With PBE0-D3(BJ)//ωB97X-D3(BJ), we obtain for the gas-phase dissociative ionization e⁻ + InCl(OiPr) → In(OiPr) + Cl⁺ + 2 e⁻ (remark: not checked against measurements) a thermochemical onset at 0 K of 15.10 eV.
Calculations on the reaction Hf(NMe2)4 → Hf(NMe2)3* + NMe2* (Hf(NMe2)4 = tetrakis(dimethylamido)hafnium) at a full inhibitor layer of pyridine (bound by pyridine → C5H4N* + ½ H2; 4.7 per nm²), less one molecule per cell, on bare Cu(111) (1.48 nm² cell, gas at 10 Pa) with transition-state theory on r2SCAN+rVV10 (remark: not checked against measurements; from a constrained structure, not a true saddle; the inhibitors move aside, over an unknown barrier; with estimated vibrations) yield a log10(ν / s⁻¹) of the reaction out of the adsorbed state at 250 °C of 9.9 and a base-10 logarithm of the unimolecular rate constant from the adsorbed state in s⁻¹ at 250 °C of -18.0.
With r2SCAN with HSE06 band edges, we obtain for Gd on Zr's site in ZrSiO4 in I41/amd (with the pure elements as reservoirs) (remark: the guest's 4f shell is frozen; not checked against measurements) a formation energy for EF in the middle of the band gap of 0.86 eV and an energetically most favorable charge state, Fermi level halfway between VBM and CBM of -1 e.
Calculations on an O atom (bonded to 1 In and 2 Zn; 3.16 Å from the defect) at an O vacancy holding one H (charge +1; as H on metal; the missing O was bonded to 1 In and 3 Zn; nearest metals Zn at 1.9 Å, In at 1.9 Å, Zn at 2.1 Å, Zn at 2.6 Å and Zn at 3.3 Å) in amorphous In-Zn oxide (In:Zn = 1:1) with HSE06 on r2SCAN geometries (remark: such values missed their lab check; a learned potential made the glass) yield a ¹⁷O quadrupole coupling C_Q (eQV_zz/h) of 4.85 MHz.
With DFT (LDA), we obtain for anatase TiO2 co-doped with 1 La and 1 P on Ti sites per 8 formula units (stress-free P1 structure, lowest-energy arrangement identified, parent anatase axes, a ≤ b) (remark: not checked against measurements; the anatase cell is probably only metastable; the anatase cell is partly reconstructed) a length of lattice vector a of 3.775 Å, a b-axis lattice constant of 3.836 Å, a unit-cell edge length c of 10.160 Å, a cell volume per formula unit of 36.59 Å³ and a largest deviation of α, β or γ from 90° of 4.9 deg.
With DFT-r2SCAN, we obtain for V_O near the a-SiO2/a-InGaZnO4 interface, model 2 (1.3 Å into the a-InGaZnO4 from interface 2) (remark: one site in one model; one charge is only metastable; the glass itself may hold the carrier; a lower structure may be missing; the same calculation in HSE06 missed its lab check) a Fermi level above the amorphous InGaZnO4 VBM at which charge states +2 and 0 have equal formation energy of 1.82 eV.
Calculations on m-Hf0.5Zr0.5O2 (P21/c) (in-plane cell vectors of the polar phase's (001) plane scaled by +3% biaxial strain, own orientation of lowest energy, one special quasi-random Hf16Zr16O64 cell) with r2SCAN+rVV10 yield a mass density of 7.860 g/cm3 and an effective frequency of the polar lattice vibrations of 340 cm-1.
With HSE06-D3(BJ) on r2SCAN+rVV10 geometries, we obtain for an R-stacked bilayer of trigonal prismatic MoS2 with the top-layer anions directly above the bottom-layer metal atoms (with -2% biaxial strain applied, stacking notation starts at the bottom, capitals mark anions) (remark: not checked against measurements) an electrostatic potential of the top vacuum region relative to the bottom one of -44.2 mV.
With PBEsol ΔSCF on HSE06 geometries, we obtain for a Si atom (bonded to 4 O at 1.60 to 2.13 Å and 1 N at 1.89 Å; 1.1 Å into the amorphous Al2SiO5 from the interface at the N face (000-1) of GaN) in a stack of Al2SiO5 film on the GaN(0001) substrate (remark: atoms' shifts narrowly missed their lab check; one small model of the interface; the frozen core made Si's shifts 12% too large in test molecules) a ΔBE(Si 2p) vs. the amorphous Al2SiO5 interior mean of -0.03 eV, a Si 2p BE shift due to initial-state effects, relative to the average BE inside the a-Al2SiO5 layer of 0.48 eV and a final-state screening component of the Si 2p XPS shift from the mean line in the bulk-like region of the amorphous Al2SiO5 of -0.51 eV.
With RPBE//r2SCAN+rVV10, we obtain for the reaction O(surface) + 1/2 S2(g) → S(surface) + 1/2 O2(g) on rearranged form of bare β-Ga2O3(010), after replacing 2.9 O per nm² by S (in-plane supercell area: 1.37 nm2) (remark: not checked against measurements) an avg. reaction energy, zero to current coverage of 0.44 eV.
Calculations on interstitial P in ScAl7N8 in Cm (an ordered alloy) with DFT-r2SCAN (remark: the spin is unsure; a lower state may be missing) yield a number of unpaired electrons in the +3 charge state of 0.0, a number of unpaired electrons in the +1 charge state of 0.0, a number of unpaired electrons in the 0 charge state of 1 and a number of unpaired electrons in the -1 charge state of 0.0.
Calculations on vacancy-assisted diffusion of substitutional Pt on Ni sites in Ni in #225 (path: the lowest for long-range travel) with RPBE yield a diffusion energy barrier of 1.30 eV.
Calculations on CH3NCCH* → CH2NCCH* + H* on Ru(10-11) with rev-vdW-DF2 (remark: this method missed its lab check) yield an activation barrier relative to the adsorbed reactant of 0.74 eV.
Calculations on interstitial C in Pt2Si in I4/mmm with DFT-PBEsol (remark: not checked against measurements; a host atom left its site as it relaxed) yield a relative formation energy of C (most stable site = 0) under extreme Pt-rich conditions, at which a native defect forms at no energy cost of 1.09 eV, a relative formation energy of C (most stable site = 0) under extreme Si-rich conditions, at which a native defect forms at no energy cost of 0.84 eV and a ΔEf relative to the most stable C site (midpoint chemical potentials) of 0.07 eV.
With r2SCAN+rVV10 on r2SCAN geometries, we obtain for an extra Mo atom in silicon-rich hydrogenated amorphous silicon nitride (SiN:H) with 13% H (charge +3, Fermi level at mid-gap, mean over cells' lowest sites) (remark: not checked against measurements; the glass is a bond-switching model; charge or spin leaves the guest in some cells; an electronic state is unsure) a solution energy referenced to bulk Mo of 5.50 eV and an insertion energy relative to an isolated Mo atom of -0.48 eV.
Calculations on one H2O molecule on free-standing monolayer h-BN with a ten-atom hole (two fused rings) whose 8 rim atoms each carry one H (the relaxed defect's two sides differ, and one is called the upper, in its physisorption well on the upper side) with r2SCAN+rVV10 (remark: the molecule can also react with the sheet) yield a calculated gap between the highest occupied and lowest unoccupied states at Γ for a sheet supercell of 94 atoms of 4.70 eV.